{"compound": "Ca₂ZnSb₂", "space_group": "C2/m, monoclinic", "system": "+1% (010) biaxial strain", "method": "PBEsol", "volume per atom [Å³ per atom]": 26.6}
{"compound": "ordered Cs₂Cd₀.₅Zn₀.₅Pb", "space_group": "C2/m, monoclinic", "method": "HSE06", "theoretical smallest direct gap [eV]": 0.659}
{"compound": "Sc₄Fe", "space_group": "I4/m, tetragonal", "method": "r²SCAN", "D(E) averaged from about 0.2 eV below to about 0.2 eV above EF [states/eV per atom]": 0.855}
{"compound": "GaB₃N₂P₂", "system": "sheet, uniaxially strained in-plane by +2%, normal to a shortest lattice vector", "method": "r²SCAN", "total energy per atom referenced to zero strain [meV atom⁻¹]": 4.798, "uniaxial stress (tension positive) [N/m]": 3.845}
{"compound": "Hf₄B₃C", "space_group": "Pm3̄m, cubic", "method": "PET-OMAD-S (machine-learned potential)", "longitudinal wave speed cL in a polycrystal [km/s]": 5.370, "S-wave velocity of the polycrystalline material [km/s]": 3.099, "Debye temperature from elastic constants [K]": 431.4}
{"compound": "ordered Ba₀.₅Sr₀.₅FeO₃", "space_group": "P4/mmm, tetragonal", "system": "+6.75% [001]/[100] shear strain", "method": "OFR2", "remark": "doubtful", "near-EF spin polarization [%]": -20.03}
{"compound": "Mo₂Cr₃C₂", "space_group": "C2/m, monoclinic", "system": "under uniaxial strain of +2.4% in the [100] direction", "method": "MS-PBEl", "theoretical band-gap energy [eV]": 0.00}
{"compound": "ordered Cs₀.₅K₀.₅Te₀.₅Se₀.₅", "space_group": "P3m1, trigonal", "system": "in the unit cell of CsRbTeSe", "method": "MS1", "electron effective mass [m_e]": 0.37}
{"compound": "In6TeSe2S3", "space_group": "P3m1", "system": "-3% uniaxial strain along [11-20]", "method": "r2SCAN+D3(BJ)", "total energy per atom referenced to zero strain [meV atom⁻¹]": 5.515, "σ (uniaxial, tension positive) [GPa]": -2.056}
{"compound": "YNiCuZn", "space_group": "R3m, rhombohedral", "system": "under uniaxial strain of +1% in the [112̄0] direction", "method": "r²SCAN", "volume per atom [Å³ per atom]": 16.9}
{"compound": "K₂HgSiSe₄", "space_group": "I4̄2m, tetragonal", "system": "in the unit cell of K₂HgGeSe₄", "method": "HSE06", "second-order elastic constant C33 [GPa]": 73.73, "second-order elastic constant C44 [GPa]": 5.76, "Poisson's ratio (Voigt–Reuss–Hill average)": 0.288, "longitudinal wave speed cL in a polycrystal [km/s]": 2.730, "S-wave velocity of the polycrystalline material [km/s]": 1.489, "Debye temperature from elastic constants [K]": 161.7}
{"compound": "ordered Ga₀.₈Al₀.₂As₀.₆Sb₀.₄", "space_group": "Imm2, orthorhombic", "system": "+0.75% (100) biaxial strain", "method": "HSE06", "theoretical band-gap energy [eV]": 0.88}
{"compound": "ZrMnPd6", "space_group": "P4/mmm", "method": "PBEsol+SOC", "D(E) averaged from about 0.2 eV below to about 0.2 eV above EF [states/eV per atom]": 0.580, "largest local magnetic moment (spin contribution) [μB]": 3.857, "max. abs. orbital moment on a single atom [μB]": 0.009}
{"compound": "Y3RuSn3Ge2", "space_group": "P-62m", "method": "v2-sregTM", "D(E) averaged from about 0.2 eV below to about 0.2 eV above EF [states/eV per atom]": 0.540}
{"compound": "Y₂SnTe₄", "space_group": "Cm, monoclinic", "system": "at 0.5 GPa", "method": "r²SCAN", "electron effective mass [m_e]": 0.37}
{"compound": "Sn2HfSe5S", "space_group": "Cm", "method": "r2SCAN+D3(BJ)", "electron effective mass [m_e]": 0.84}